Simulation summary

| crystal | space group | case | method | remark | result |
|---|---|---|---|---|---|
| CrPt4Cu3 | I4/mmm | - | PBEsol | - | density of states within about 0.2 eV of the Fermi level 0.648 states/eV per atom; spin polarisation near the Fermi level 27.21 %; largest spin moment on one atom 2.400 μB |
| Mo3Ru3Ga2 | R3m, #160 | - | optB88-vdW | - | density of states within about 0.2 eV of the Fermi level 0.486 states/eV per atom |
| MnRh5Cu2 | I4/mmm, #139 | +1.6% biaxial strain in the (100) plane | PBEsol | - | density of states within about 0.2 eV of the Fermi level 1.016 states/eV per atom; spin polarisation near the Fermi level 25.44 %; largest spin moment on one atom 2.494 μB; energy relative to the unstrained cell 6.836 meV/atom; mean in-plane stress, positive in tension 5.033 GPa |
| CrC | Fm-3m | -3% biaxial strain in the (001) plane | LDA | - | density of states within about 0.2 eV of the Fermi level 0.974 states/eV per atom; mean Fermi velocity 3.311 10⁵ m/s; largest spin moment on one atom 0.001 μB |
| B1 indium phosphide | - | +1.6% uniaxial strain along [110] | GAM | - | density of states within about 0.2 eV of the Fermi level 0.588 states/eV per atom; mean Fermi velocity 5.937 10⁵ m/s; energy relative to the unstrained cell 1.735 meV/atom; uniaxial stress, positive in tension 1.466 GPa |
| Co3Pd | P63/mmc, #194 | spins ferromagnetic | PBEsol | - | density of states within about 0.2 eV of the Fermi level 0.625 states/eV per atom; spin polarisation near the Fermi level -53.66 %; largest spin moment on one atom 1.865 μB |
| TlGeP | P3m1, #156 | - | rSCAN | - | density of states within about 0.2 eV of the Fermi level 0.029 states/eV per atom |
| TaAu3 | Pm-3m | - | PBEsol | - | density of states within about 0.2 eV of the Fermi level 1.722 states/eV per atom; mean Fermi velocity 2.047 10⁵ m/s; elastic constant C11 188.0 GPa; elastic constant C12 193.8 GPa; elastic constant C44 12.75 GPa |
| NiZn2Cu4 | R3m, #160 | - | r2SCAN | - | density of states within about 0.2 eV of the Fermi level 0.420 states/eV per atom |
| PdIn5 | P4/mmm | +1.5% uniaxial strain along [110] | HSE06 | - | density of states within about 0.2 eV of the Fermi level 0.362 states/eV per atom |
| Hf5Sb4 | I4/m | on the lattice of Hf5Bi4 | BEEF-vdW | - | density of states within about 0.2 eV of the Fermi level 1.016 states/eV per atom |
| lanthanum polonide | Fm-3m, #225 | - | r2SCAN+SOC | - | density of states within about 0.2 eV of the Fermi level 0.762 states/eV per atom; mean Fermi velocity 6.019 10⁵ m/s |
| In2Te | P63/mmc, #194 | on the lattice of In2Se | r2SCAN-L | - | density of states within about 0.2 eV of the Fermi level 0.425 states/eV per atom |
| Mg3Y3AgCuZn | P-6, #174 | - | optB88-vdW | - | density of states within about 0.2 eV of the Fermi level 0.927 states/eV per atom |
| Si7C | Pm, #6 | - | GFN1-xTB (tight binding) | - | density of states within about 0.2 eV of the Fermi level 0.050 states/eV per atom |
| MoRh8 | I4/mmm, #139 | - | PBEsol | - | density of states within about 0.2 eV of the Fermi level 0.999 states/eV per atom |
| S | R-3m | at 1.5 GPa | LDA | - | density of states within about 0.2 eV of the Fermi level 0.283 states/eV per atom; mean Fermi velocity 9.391 10⁵ m/s |
| TiSiGe | Fdd2, #43 | +1% uniaxial strain along [100] | PBEsol | - | density of states within about 0.2 eV of the Fermi level 0.362 states/eV per atom; uniaxial stress, positive in tension 2.478 GPa |
| HfSn2Te6 | C2/m, #12 | -1.5% uniaxial strain along [001], other dimensions held | MS-B86bl | doubtful | density of states within about 0.2 eV of the Fermi level 0.489 states/eV per atom |
| Ru2CuAl6 | C2/m | at 5 GPa | r2SCAN | - | density of states within about 0.2 eV of the Fermi level 0.182 states/eV per atom |
| Hg2Cd2S3Se | P4/mmm | on the lattice of Pb2Cd2S3Se | PBEsol | - | density of states within about 0.2 eV of the Fermi level 0.325 states/eV per atom |
| α-CTa2 | P-3m1, #164 | at 5 GPa | rev-vdW-DF2 | - | density of states within about 0.2 eV of the Fermi level 0.234 states/eV per atom; mean Fermi velocity 4.639 10⁵ m/s |
| RbCuCoTe2 | I-4m2 | on the lattice of RbCuMnTe2 | MS-PBEl | - | density of states within about 0.2 eV of the Fermi level 0.305 states/eV per atom; spin polarisation near the Fermi level -9.76 %; largest spin moment on one atom 2.303 μB |
| La2RhCuGe4 | Amm2, #38 | - | r2SCAN | - | density of states within about 0.2 eV of the Fermi level 0.368 states/eV per atom |